Task: estimate the PBEsol on rescaled r2SCAN geometries (VASP) result for Si on Al's site at the coherent twin boundary on (111) in cubic Al (Fm-3m, #225) (bulk site taken as the zero of energy) (remark: not checked against measurements).
Answer: site energy ΔE in a hexagonal (ABA) stacking environment, 0.0 Å from the central plane of the planar defect -0.035 eV and segregation energy in a cubic-stacked layer 2.3 Å from the fault centre -0.006 eV